First-principles data

Q: What does DFT-PBE give for Se1 Te1 Zn2 in P3m1?
A: The lattice constant a is 4.208 Å, the lattice constant c is 6.912 Å, the density is 5.286 g/cm³ and the mean distance to the nearest neighbour is 2.533 Å.

Task: estimate the DFT-PBEsol result for Br1 Ca2 Sb1 in P-6m2.
Answer: energy of formation -1.33 eV per atom

Task: estimate the revTPSS result for Ni1 Ru1 in R-3m (remark: doubtful: it includes the strain energy of another functional's geometry).
Answer: energy relative to the P3m1 structure 8.29 meV/atom

Q: What does MACE-MPA-0 (machine-learned potential) give for Cd1 S2 Zn1 in P3m1?
A: The volume is 23.2 Å³ per atom.

Task: estimate the vdW-DF-cx result for Mo3 Se2 Te6 W1 in Cm.
Answer: hole mass (harmonic mean over directions) 1.764 m_e

Q: What does DFT-PBEsol give for HgZnS2 in P3m1 (-3.6% biaxial strain in the (0001) plane)?
A: The strain normal to the (0001) plane is 2.746 %.

Task: estimate the DFT-PBEsol result for TiTaSiGe in Pmmm.
Answer: density of states within about 0.2 eV of the Fermi level 0.492 states/eV per atom

Task: estimate the PBE+D3(BJ) result for Cl2 V1 in C2/m (-3% biaxial strain in the (001) plane) (remark: doubtful).
Answer: hole mass (harmonic mean over directions) 5.990 m_e

Q: What does PBE+D3(BJ) give for WMoS4 in Pm?
A: The volume is 17.3 Å³ per atom.

Task: estimate the DFT-r2SCAN result for In1 O4 Sb1 in P3_121.
Answer: density 5.019 g/cm³, mean distance to the nearest neighbour 1.911 Å, lattice constant a 5.236 Å, lattice constant c 12.56 Å and mean distance from the Sb site to its 4 nearest neighbours 1.885 Å
Experimentally, In1 O4 Sb1 (tetragonal, P42/mnm) has a density of 6.89 g/cm³ (calculated from lattice parameters).

Task: estimate the PET-MAD-S 1.6 (machine-learned potential) result for FeSi-type RuSi in P213 (+1% biaxial strain in the (001) plane) (remark: without LO-TO splitting).
Answer: top optical phonon 401 cm⁻¹

Q: What does SevenNet-l3i5 (machine-learned potential) give for Ca4 P1 S8 Ta1 in C2/m?
A: The bulk modulus is 53 GPa.